First-principles data

Calculations on an O atom (bonded to 2 In and 2 Zn; 2.96 Å from the defect) at interstitial H (charge -1; as H on metal; nearest metals Zn at 1.6 Å, Zn at 1.9 Å, In at 2.9 Å, Zn at 3.0 Å and Zn at 3.0 Å) in amorphous In-Zn oxide (In:Zn = 1:3) with DFT-r2SCAN (remark: not checked against measurements; a learned potential made the glass; usually not the lowest form at this charge; without the cell's charged background, about 0.2 eV higher per unit of positive charge; with the core hole its sign may differ) yield an initial-state O 1s core-level binding energy shift relative to the O average in the defect-free film of 0.15 eV and an O 1s binding energy shift without final-state effects, relative to the same atom in the absence of the defect of -0.02 eV. With one-shot HSE06 on r2SCAN+rVV10 orbitals and geometries, we obtain for a free-standing (101) film of 8 cation layers cut from polar orthorhombic (Pca21) HfO2 (polar axis c, with 1 HCl taken up on each face per 36 Å² cell) (remark: not checked against measurements; it may have no barrier to the lower form; sensitive to the arrangement of H; only metastable; the k-mesh can miss a band edge) an ionisation energy of the positively polarised face of 6.74 eV, an ionisation potential at the negatively polarised face of 9.05 eV, an EA (positive polar face) of 2.27 eV, a P− surface electron affinity of 4.58 eV and a calculated energy band gap (counting any surface states) of 4.5 eV. With DFT-PBEsol, we obtain for polar orthorhombic (Pca21) Hf0.5Zr0.5O2 with Ge on 3.12% of the cation sites and uncompensated vacancies on 3.12% of the O sites (stress-free, one quasi-random Zr16Hf15GeO62 cell, single domain, axis 1 the long one and 3 along the polarization as counted from fluorite) (remark: not checked against measurements) an elastic tensor component C11 of 348 GPa, an elastic tensor component C22 of 349 GPa, an elastic tensor component C33 of 338 GPa, an elastic tensor component C23 of 117 GPa, an elastic tensor component C13 of 107 GPa and an elastic tensor component C12 of 138 GPa. With r2SCAN-D4//ωB97X-D3(BJ), we obtain for gaseous AlFI2 (name: fluorodiiodoaluminium) an adiabatic ionization potential of 9.57 eV. With transition-state theory on ωB97M-V//r2SCAN+rVV10, we obtain for the reaction N-H* + SiMe3(NMe2) → N-SiMe3* + HNMe2 (SiMe3(NMe2) = (dimethylamino)trimethylsilane) on non-crystalline Si3N4 with 4.3 surface NH2 and 4.3 surface NH per square nanometer (10 Pa gas pressure, 1.16 nm² cell) (remark: not checked against measurements; its edge-sharing tetrahedra may be unusually reactive; one patch of a glass that a learned potential made; the slab has a lower form) an Arrhenius desorption energy E_des of the gaseous product, T = 250 °C of 0.44 eV and a log10 k in s⁻¹ for the product desorption step at 250 °C of 11.7. Calculations on an O atom (bonded to 1 In and 2 Ga; 2.30 Å from the defect) at interstitial H (charge -1; as H on metal; nearest metals Ga at 1.7 Å, Zn at 1.9 Å, Ga at 2.4 Å, Ga at 2.6 Å and Ga at 3.2 Å) in amorphous InGaZnO4 cooled from the melt at 3 K/ps with DFT-r2SCAN (remark: such values missed their lab check; a learned potential made the glass; usually not the lowest form at this charge) yield a ¹⁷O quadrupole coupling constant (C_Q) of 4.42 MHz and an electric-field-gradient (EFG) asymmetry η of 0.41. With DFT-r2SCAN, we obtain for the Mg–vacancy complex (Mg(Al)–Va(N)) in Al1 N1 (charge 0, atom: Al with 3 N at 1.87 to 1.89 Å, 1.9 Å from the defect) (remark: the vacancy's electrons may be shared out unevenly) a net Bader charge on Al in the ground state of 1.78 e and a Bader charge difference Δq of Al (defective minus pristine crystal) of -0.62 e. Calculations on the C–Cu complex (C(Si)–Cu(i)) in α-quartz SiO2 (charge +2, spin 1/2, about C1 symmetry, nucleus: O with 2 Si at 1.63 to 1.65 Å, 2.41 Å from the atom with the most spin) with PBEsol on HSE06 geometries yield a ¹⁷O A_iso of -16.1 MHz, a ¹⁷O dipolar hyperfine coupling T (A∥ = a_iso + 2T) of -6.95 MHz, a ¹⁷O NQCC of -4.36 MHz and a site spin magnetisation (Voronoi-cell integration) of 0.040 electrons. With LAK on r2SCAN geometries, we obtain for a Zn atom (neighbours O at 1.89, 2.03, 2.05 and 2.08 Å; nearest metal Ga at 3.01 Å; 4.73 Å from the defect) at an O vacancy (charge +1; the missing O was bonded to 3 Ga; nearest metals Ga at 1.7 Å, Ga at 1.7 Å, Zn at 3.1 Å, Ga at 3.3 Å and Zn at 3.3 Å) in amorphous In-Ga-Zn oxide (In:Ga:Zn = 1:3:2) (remark: not checked against measurements; a learned potential made the glass; the isotropic part lacks core polarization; this form is never the stable one in HSE06) a ⁶⁷Zn isotropic hyperfine parameter A_iso of 12.6 MHz, a smallest-magnitude principal value of the ⁶⁷Zn hyperfine tensor of 12.1 MHz, an intermediate-magnitude principal value of the ⁶⁷Zn hyperfine tensor of 12.2 MHz and a largest-magnitude ⁶⁷Zn A-tensor principal component of 13.5 MHz. Calculations on the band of the rock of SiH3 bonded to Ge (2 modes per cell) at the reacting site after the step SiH4(g) → SiH3* + H* (at the two atoms of one dimer (bare Ge and bare Ge)) on otherwise hydrogen-saturated 2×1 silicon (001) surface (cell area 2.4 nm²) with rev-vdW-DF2 (remark: not checked against measurements; the product may have lower forms) yield an IR band intensity per simulation cell (electric field along the surface normal) of 1.0 km/mol. With binary-encounter-Bethe (BEB) theory on Hartree-Fock orbitals with an ωB97M-V threshold, we obtain for gaseous CuH(hfac) (name: (hexafluoroacetylacetonato)hydridocopper) (remark: not checked against measurements; Hartree-Fock's electronic state may differ from DFT's) an ionization rate constant Kiz for Maxwellian electrons at Te = 2 eV of 1.6e-16 m³/s, an ionization rate constant Kiz for Maxwellian electrons at Te = 3 eV of 1.4e-15 m³/s, an ionization rate constant Kiz for Maxwellian electrons at Te = 5 eV of 1.1e-14 m³/s and an ionization rate constant Kiz for Maxwellian electrons at Te = 10 eV of 7.5e-14 m³/s. With harmonic transition-state theory on RPBE//rev-vdW-DF2, we obtain for the reaction Rh(C2H4)2(Cp)* → Rh(C2H4)2* + (Cp)* on Al/Rh-terminated RhAl(110) (remark: the saddle is mainly another motion than the bond's breaking; the reactant is unbound in this method, so this means little) a log10 kf(200 °C) in s⁻¹ of -2.1, a log10 kf(300 °C) in s⁻¹ of 0.4 and a log10 kf(400 °C) in s⁻¹ of 2.2. With DFT-PBEsol, we obtain for a single Ru adatom at a B step (with a triangular microfacet), with Sb in every third site of its edge, of Ru(0001) (remark: the adatom is metastable, as it's lower once it enters or rearranges the surface; functionals disagree on its spin; the added element's arrangement is assumed) a d(Ru)_min at the bottom of the step of 2.45 angstrom, a Bader charge at the step's foot of -0.06 e and an absolute Hirshfeld spin moment at the foot of the step of 0.00 μB. Calculations on the gas-phase dissociative ionization e⁻ + SiMe2(NHSiMe3) → SiMe2⁺ + NHSiMe3 + 2 e⁻ with ωB97M-V//ωB97X-D3(BJ) (remark: not checked against measurements) yield a thermochemical threshold at 0 K of 11.34 eV. With DFT-r2SCAN, we obtain for an In atom (neighbours O at 2.04, 2.22, 2.23, 2.32 and 2.43 Å; H at 1.80 Å; nearest metal Ga at 2.93 Å; 1.8 Å from the defect) at an O vacancy holding one H (charge +1; as H on metal; the missing O was bonded to 2 In and 1 Zn; nearest metals In at 1.8 Å, Zn at 1.9 Å, In at 2.1 Å, In at 3.3 Å and Zn at 3.4 Å) in amorphous indium gallium zinc oxide with an atomic ratio of In:Ga:Zn = 3:1:1 (remark: not checked against measurements; a learned potential made the glass; includes a lasting rearrangement of the glass; without the cell's charged background, about 0.2 eV higher per unit of positive charge; with the core hole its sign may differ) an initial-state In 1s core-level binding energy shift relative to the In average in the defect-free film of 0.39 eV and an In 1s binding energy shift without final-state effects, relative to the same atom in the absence of the defect of 0.45 eV. Calculations on the protonolysis reaction SnCl4(g) + CH3OH(g) → Sn(CH3O)Cl3(g) + HCl(g) with ωB97X-D3(BJ) yield a ΔS‡(298 K, 1 bar) relative to separated reactants on the singlet surface of -146.3 J/(mol K) and a vibrational zero-point component of Δ‡H on the singlet PES referenced to the separated reactants of -8.6 kJ/mol. Calculations on Cl on C's site in C [Fd-3m] (charge +2, 1 unpaired electron, no free-carrier scattering, 1e20 defects/cm³) with r2SCAN + T-matrix and Boltzmann transport (remark: this method missed its lab check on dopants that give free carriers; leaves out scattering by the defect's spin or reorientation) yield a κL (300 K, defect mass perturbation only) of 876 W/mK and a κL (300 K, defect IFC perturbation only) of 623 W/mK. With r2SCAN+rVV10, we obtain for hydroxylated α-Al2O3(0001) at 15.3 bridging OH per 100 Å² after adsorbing 1.5 HF per 100 Å² (1.37 nm² surface cell) (remark: a rebuilt layer, which a real surface needn't reach) a slab VBM vs. vacuum of -5.92 eV and a lowest unoccupied state of the slab, referenced to the vacuum level of -0.58 eV. With r2SCAN-D4/SMD//B3LYP-D4, we obtain for the transformation of Zr(OH)3(NHZr(OH)3) into Zr(OH)3(NH2) and ZrCl(OH)3 by reaction with HCl under aqueous conditions (1 mol dm⁻³ in pure water, undissociated forms, no explicit solvent) (remark: checked against only a few measurements) a ΔrG(25 °C) of -117.1 kJ/mol. With ωB97M-V/SMD//B3LYP-D4, we obtain for the first transition state in the aqueous oxidation of the Si-Si bond of SiH2(OH)-SiF3 (a cluster model of silicon) by HO2⁻ (3 further explicit waters, etchant at 1 mol/L, multistep oxidation; at this point: Si-O forms and 3 H transfers) a Si-Si WBO (bond to leaving group) of 0.86, a net atomic charge of the silicon centre from intrinsic atomic orbitals of 0.74 e and an IAO charge on the leaving Si of 1.58 e. With DFT-PBEsol, we obtain for an uncharged 180° domain wall in an NbOI2-type monolayer of NbOBr2 (started between two pairs of chains, two walls per 2 cells) (remark: not checked against measurements; the wall may be at a saddle, and functionals differ widely) a domain wall energy (negative if stripe domains are favored) of 0.18 meV/Å and a maximum polar displacement between domain walls normalized to the single-domain value of 0.98. With r2SCAN+rVV10, we obtain for O3 adsorbed on bare wurtzite ZnO(10-10) (coverage 0.75 per nm², intact) (remark: the gap nearly closes, so it's sensitive to the cell and method) an E_ads (negative for stable adsorption) of -1.23 eV. With ωB97M-V//ωB97X-D3(BJ), we obtain for the gas-phase dissociation Ru(EtCp)Me(CO)2 → Ru(EtCp)(CO)2 + CH3 (remark: not checked against measurements) a D_0 of 2.34 eV. Calculations on a Gd dopant on a C site in 3C-SiC [F-43m] with DFT-r2SCAN (remark: the spin is unsure) yield a number of unpaired non-4f electrons (q = +4) of 1, a number of unpaired non-4f electrons (q = +3) of 0.0 and a number of unpaired non-4f electrons (q = +2) of 1. Calculations on a near-interfacial V_Si center in a Si4O5N2-on-Si(001) stack (Si side of interface 2, depth 1.8 Å, site with 4 Si neighbors, EF = E_VBM of Si, Si reference) with DFT-r2SCAN (remark: one site in one model; includes a wider rearrangement of the stack; not checked against measurements) yield a defect formation energy E_f for q = 0 of 3.24 eV. Calculations on the reaction cyclo[CH2CH2CH2CH2CH2CH]* → cyclo[CH2CH2CH2CH2CHCH]* + H* on Ni(111) with rev-vdW-DF2 yield a length of the breaking C-H bond in the transition state of 1.36 angstrom, a magnitude of the imaginary vibrational wavenumber at the saddle point, slab kept rigid of 482 cm⁻¹, a net atomic Bader charges summed over the adsorbate in the transition state of -0.16 e and a zero-point energy correction to the forward activation energy of -0.14 eV. With B2GP-PLYP-D3(BJ)//ωB97X-D3(BJ), we obtain for gaseous B(allyl)Me2 (name: (allyl)dimethylborane) (remark: not checked against measurements) a vertical ionisation energy (VIE) of 9.23 eV and an adiabatic ionization potential of 8.60 eV. With ωB97M-V/SMD//B3LYP-D4 with 12 explicit outer waters plus a DLPNO-CCSD(T) correction found without them, we obtain for the aqueous equilibrium [Hf(H2O)8]⁴⁺ + F⁻ ⇌ [HfF(H2O)7]³⁺ + H2O (remark: the same calculation in ωB97M-V/SMD missed its lab check; the method's mean absolute error on like measurements is 2.3 log units) a log₁₀ K_bind (25 °C) of 11.9. With DFT-HSE06, we obtain for V_O defect in the interface region of a-ZrO2 on a-SiO2 (at a depth of 2.7 Å in amorphous ZrO2 from interface 1, 3-fold coordinated by Zr) (remark: one site in one model; the glass itself may hold the carrier; includes a wider rearrangement of the stack; not converged with the cell's size; a lower structure may be missing; this method missed its lab check; includes rebonding) a Franck–Condon (vertical) transition level from charge +2 to +1, above Ev of a-ZrO2 of 5.12 eV, a relaxation energy after the vertical transition from charge +2 to +1 of 0.70 eV, a Franck–Condon (vertical) transition level from charge +1 to +2, above Ev of a-ZrO2 of 3.12 eV, a relaxation energy after the vertical transition from charge +1 to +2 of 1.30 eV and a mass-weighted displacement ΔQ between charge states +2 and +1 of 8.5 amu^½ Å. Calculations on N2 adsorbed on the N/Ti-terminated TiN(100) surface with rev-vdW-DF2 (remark: this method missed its lab check) yield an adsorption energy (negative values indicate binding) of -0.47 eV and a reaction energy of formation from gaseous NH3 and gaseous H2 of 1.22 eV. With HSE06-D3//r2SCAN+rVV10, we obtain for CH2 on the hydroxylated (001) facet of anatase-phase TiO2 carrying 4.7 terminal OH groups per nm² (coverage 0.78 per nm², reacted: CH3 (with H from the surface, on O)) (remark: not checked against measurements; the real surface's reconstruction is left out; other products may be lower) a reactive adsorption energy relative to the gas-phase molecule (negative = exothermic) of -3.70 eV. With DFT-PBEsol, we obtain for AlN (wurtzite), La content 33.3% of cation sites ((0001) monodomain film, in-plane biaxial strain 0%, a single quasi-random Al32La16N48 configuration) (remark: not checked against measurements) an elastic tensor component C11 of 188 GPa, an elastic tensor component C12 of 107 GPa, an elastic tensor component C13 of 100 GPa, an elastic tensor component C33 of 225 GPa and an elastic tensor component C44 of 40 GPa.